Ta3MoW2B6 (#5) | r2SCAN | near-Fermi-level density of states (DOS, window half-width ≈ 0.4 eV) 0.321 states/eV per atom | maximum zone-centre phonon frequency ω_max of the modelled cell 686.8 cm^-1 | mixing enthalpy with respect to Amm2 TaMoB2 and Amm2 TaWB2 -1.580 meV per atom
Sn4Ge3Pb3 (R3m) | rev-vdW-DF2 | near-Fermi-level density of states (DOS, window half-width ≈ 0.4 eV) 0.191 states/eV per atom
niobium(IV) selenide (NbSe2) (#166) | LDA | near-Fermi-level density of states (DOS, window half-width ≈ 0.4 eV) 0.525 states/eV per atom
Ti5MoC3N3 (#156) | HSE06 | near-Fermi-level density of states (DOS, window half-width ≈ 0.4 eV) 0.262 states/eV per atom
Ba4PdP (P2/m) | r2SCAN+SOC | near-Fermi-level density of states (DOS, window half-width ≈ 0.4 eV) 0.681 states/eV per atom
Ir3Si (#140) | PBEsol | near-Fermi-level density of states (DOS, window half-width ≈ 0.4 eV) 0.584 states/eV per atom
Co2HfSi2 (#69) | HISS | near-Fermi-level density of states (DOS, window half-width ≈ 0.4 eV) 0.260 states/eV per atom
Hf3Au6Zn2Ga (#71) | HSEsol | near-Fermi-level density of states (DOS, window half-width ≈ 0.4 eV) 0.252 states/eV per atom
Mg2Y6Ga3Si (#107), -1.6% (001) biaxial strain | SCAN | near-Fermi-level density of states (DOS, window half-width ≈ 0.4 eV) 0.613 states/eV per atom
Ti2Cu3Ag (#187) | HSE06 | near-Fermi-level density of states (DOS, window half-width ≈ 0.4 eV) 0.572 states/eV per atom | Voigt–Reuss–Hill shear modulus 50.21 GPa | Hill-averaged Young's modulus 133.3 GPa | maximum zone-centre phonon frequency ω_max of the modelled cell 239.4 cm^-1 | mixing enthalpy with respect to P6/mmm TiCu2 and P6/mmm TiAg2 30.54 meV per atom | ν_VRH 0.328
Mg6ZnCd3 (#8) | r2SCAN | near-Fermi-level density of states (DOS, window half-width ≈ 0.4 eV) 0.300 states/eV per atom | maximum zone-centre phonon frequency ω_max of the modelled cell 290.3 cm^-1
Fe6AlGaSi4 (I4/mmm) | LDA (VWN) | near-Fermi-level density of states (DOS, window half-width ≈ 0.4 eV) 0.634 states/eV per atom
BaSr3Ni4Si4 (#107) | HSE06 | near-Fermi-level density of states (DOS, window half-width ≈ 0.4 eV) 0.514 states/eV per atom
La3Ni2Au2 (#12) | rev-vdW-DF2 | near-Fermi-level density of states (DOS, window half-width ≈ 0.4 eV) 0.747 states/eV per atom
CaAu2Si2 (#69) | HSE06 | near-Fermi-level density of states (DOS, window half-width ≈ 0.4 eV) 0.244 states/eV per atom
Sc3In2Ga (#123) | r2SCAN+D3(BJ)-ATM+SOC | near-Fermi-level density of states (DOS, window half-width ≈ 0.4 eV) 0.759 states/eV per atom
RbSi2N2I3 (#59) | r2SCAN (remark: doubtful) | near-Fermi-level density of states (DOS, window half-width ≈ 0.4 eV) 0.240 states/eV per atom
Hf2TiPt9 (#164), -1.5% (0001) biaxial strain | r2SCAN+rVV10 | near-Fermi-level density of states (DOS, window half-width ≈ 0.4 eV) 0.403 states/eV per atom | strain energy per atom 11.89 meV per atom | mean in-plane normal stress in the tension-positive convention -8.421 GPa
Ta6NiPt3 (#38) | OFR2 | near-Fermi-level density of states (DOS, window half-width ≈ 0.4 eV) 0.789 states/eV per atom
Ta2Pd5RuSi4 (#139) | r2SCAN | near-Fermi-level density of states (DOS, window half-width ≈ 0.4 eV) 0.620 states/eV per atom | maximum zone-centre phonon frequency ω_max of the modelled cell 314.6 cm^-1
Ti4Se5Te3 (#156) | r2SCAN+rVV10 | near-Fermi-level density of states (DOS, window half-width ≈ 0.4 eV) 0.529 states/eV per atom
Ba2Ti3MnAs4O2 (#69) | r2SCAN | near-Fermi-level density of states (DOS, window half-width ≈ 0.4 eV) 0.416 states/eV per atom | spin polarisation of the electronic states near the Fermi level -21.67 % | largest atomic spin magnetic moment 3.784 μ_B
fluorite-type CuAl2 (Fm-3m) | r2SCAN | near-Fermi-level density of states (DOS, window half-width ≈ 0.4 eV) 0.274 states/eV per atom | maximum zone-centre phonon frequency ω_max of the modelled cell 328.2 cm^-1
Ta2CuAgAl2 (#12) | HSE06 | near-Fermi-level density of states (DOS, window half-width ≈ 0.4 eV) 0.401 states/eV per atom | mixing enthalpy with respect to Imma TaCuAl and Imma TaAgAl 5.357 meV per atom
NbRhCo4 (#216) | MS1 | near-Fermi-level density of states (DOS, window half-width ≈ 0.4 eV) 0.992 states/eV per atom | spin polarisation of the electronic states near the Fermi level -51.15 % | largest atomic spin magnetic moment 1.718 μ_B
Ti4RuIrSi4 (#12) | PBEsol | near-Fermi-level density of states (DOS, window half-width ≈ 0.4 eV) 0.725 states/eV per atom | Voigt–Reuss–Hill shear modulus 97.46 GPa | Hill-averaged Young's modulus 249.3 GPa | maximum zone-centre phonon frequency ω_max of the modelled cell 516.5 cm^-1 | mixing enthalpy with respect to Immm Ti2IrSi2 and Immm Ti2RuSi2 -0.677 meV per atom | ν_VRH 0.279
Hf3ZrGeSi (#5) | PBEsol | near-Fermi-level density of states (DOS, window half-width ≈ 0.4 eV) 0.507 states/eV per atom | maximum zone-centre phonon frequency ω_max of the modelled cell 334.7 cm^-1 | mixing enthalpy with respect to I422 Hf4GeSi and I422 Zr4GeSi 1.472 meV per atom
yttrium dialuminide (YAl2) (#194) | revTPSS (remark: doubtful: the average over energy may be far from the value at the Fermi level itself, and can even change the other way) | near-Fermi-level density of states (DOS, window half-width ≈ 0.4 eV) 0.568 states/eV per atom
WReSSe3 (#31) | vdW-DF3-opt1 | near-Fermi-level density of states (DOS, window half-width ≈ 0.4 eV) 0.365 states/eV per atom
Zn3PtSn8 (#221) | optB88-vdW (remark: doubtful) | near-Fermi-level density of states (DOS, window half-width ≈ 0.4 eV) 0.531 states/eV per atom
TiCu2 (#63) | optPBE-vdW | near-Fermi-level density of states (DOS, window half-width ≈ 0.4 eV) 0.661 states/eV per atom
GaAlIn2As4 (#10) | PBEsol | near-Fermi-level density of states (DOS, window half-width ≈ 0.4 eV) 0.387 states/eV per atom | maximum zone-centre phonon frequency ω_max of the modelled cell 258.1 cm^-1